First-principles data

[DFT-PBE] cubic ScAuSn (F4̄3m), on the lattice of LuAuSn: average nearest-neighbour interatomic distance = 2.884 Å, ⟨dNN⟩ (Sc site, 4-fold coordination) = 2.884 Å
[DFT-PBEsol] YCo5 (P6/mmm), +2.25% biaxial strain in the (0001) plane, other dimensions held: average nearest-neighbour interatomic distance = 2.489 Å, shortest Y–neighbor distance in the first coordination shell = 2.856 Å, largest Y–ligand distance in the first coordination shell = 3.149 Å
[DFT-PBEsol] FeGe2 (Fmmm), +3% shear strain between [100] and [001]: average nearest-neighbour interatomic distance = 2.479 Å, shortest Ge–neighbor distance in the first coordination shell = 2.488 Å, largest Ge–ligand distance in the first coordination shell = 3.118 Å
[DFT-PBE] hexagonal Zr₁₀Al₃As₃ (P6̄2m), on the lattice of Zr10Al3Sb3: average nearest-neighbour interatomic distance = 2.856 Å, ⟨dNN⟩ (As site, 11-fold coordination) = 3.054 Å
[DFT (r2SCAN)] tetragonal ordered W₀.₈₇₅Mo₀.₁₂₅ (P4̄m2), +3% uniaxial strain along [110], other dimensions held: average nearest-neighbour interatomic distance = 2.622 Å, shortest W–neighbor distance in the first coordination shell = 2.522 Å, largest W–ligand distance in the first coordination shell = 3.167 Å
[DFT (r2SCAN)] hexagonal BeAl₂P₂S (P6̄m2), on the lattice of BeSc2P2S: average nearest-neighbour interatomic distance = 2.347 Å, ⟨dNN⟩ (Al site, 6-fold coordination) = 2.670 Å
[DFT (LDA)] VNbSe₄, isolated sheet, on the lattice of VNbS4: average nearest-neighbour interatomic distance = 2.461 Å, thickness between the outermost atoms = 3.455 Å, ⟨dNN⟩ (Se site, 3-fold coordination) = 2.489 Å